Computed values

Within B2GP-PLYP-D3(BJ)//ωB97X-D3(BJ), dissociative electron ionisation of isolated Mn(CO) (products: Mn, CO⁺, 2 e⁻) (remark: not checked against measurements) is found to have a thermodynamic threshold (T = 0 K) of 14.03 eV.

Within PBE0-D3(BJ)//ωB97X-D3(BJ), dissociative electron ionisation of an isolated AlH2(NiPr2) molecule into AlH(NiPr2)⁺, atomic hydrogen and 2 outgoing electrons (remark: not checked against measurements) is found to have a thermodynamic threshold (T = 0 K) of 9.29 eV.

the gas-phase dissociative ionization e⁻ + IrF2Cl → IrF2⁺ + Cl + 2 e⁻ was studied in PBE0-D3(BJ)//ωB97X-D3(BJ) (remark: not checked against measurements), where its thermodynamic threshold (T = 0 K) equals 13.06 eV.

Within ωB97M-V//ωB97X-D3(BJ), the gas-phase dissociative electron attachment e⁻ + i-C3F7OCH3 → i-C3F7⁻ + OCH3 (parent molecule: heptafluoroisopropyl methyl ether) (remark: not checked against measurements) is found to have a thermodynamic threshold (T = 0 K) of 1.31 eV.

the gas-phase dissociative ionization e⁻ + ReOF2 → ReF2 + O⁺ + 2 e⁻ was studied in ωB97M-V//ωB97X-D3(BJ) (remark: not checked against measurements; unsure, as CCSD(T) disagrees), where its thermodynamic threshold (T = 0 K) equals 20.56 eV.

Within B2GP-PLYP-D3(BJ)//ωB97X-D3(BJ), the gas-phase dissociative ionization e⁻ + RuF2Cl2 → RuFCl2 + F⁺ + 2 e⁻ (remark: not checked against measurements; a ground state's spin is unsure; an electronic state is unsure) is found to have a thermodynamic threshold (T = 0 K) of 20.57 eV.

Within B2GP-PLYP-D3(BJ)//ωB97X-D3(BJ), the gas-phase dissociative electron attachment e⁻ + Si2F6 → SiF3SiF2⁻ + F (parent molecule: hexafluorodisilane) (remark: not checked against measurements) is found to have a thermodynamic threshold (T = 0 K) of 4.31 eV.

the gas-phase ion-pair formation e⁻ + HfCl4(NMe3) → HfCl4⁻ + NMe3⁺ + e⁻ was studied in ωB97M-V//ωB97X-D3(BJ) (remark: not checked against measurements), where its thermodynamic threshold (T = 0 K) equals 7.65 eV.

Within CCSD(T)//ωB97X-D3(BJ), the gas-phase dissociative electron attachment e⁻ + CF3COMe → CF3C(O)CH2 + H⁻ (parent molecule: 1,1,1-trifluoroacetone) (remark: not checked against measurements) is found to have a thermodynamic threshold (T = 0 K) of 3.38 eV.

the gas-phase dissociative electron attachment e⁻ + InMe2(CH2Ph) → InMe(CH2Ph) + CH3⁻ was studied in r2SCAN-D4//ωB97X-D3(BJ) (remark: not checked against measurements), where its thermodynamic threshold (T = 0 K) equals 2.46 eV.

the gas-phase ion-pair formation e⁻ + W(NtBu)2 → W(NtBu)⁻ + NtBu⁺ (rearranged) + e⁻ was studied in r2SCAN-D4//ωB97X-D3(BJ) (remark: not checked against measurements), where its thermodynamic threshold (T = 0 K) equals 10.71 eV.

the gas-phase dissociative ionization e⁻ + Hf(NMe2)2(OEt) → Hf(NMe2)(OEt)⁺ + NMe2 + 2 e⁻ was studied in B2GP-PLYP-D3(BJ)//ωB97X-D3(BJ) (remark: not checked against measurements), where its thermodynamic threshold (T = 0 K) equals 9.55 eV.